Sc2Rh3O8 [No. 12] was studied in r2SCAN, where its states at the Fermi level per eV per atom of its element (Sc 3d) equals 0.046, its states at the Fermi level per eV per atom of its element (Rh 4d) equals 0.83 and its states at the Fermi level per eV per atom of its element (O 2p) equals 0.16.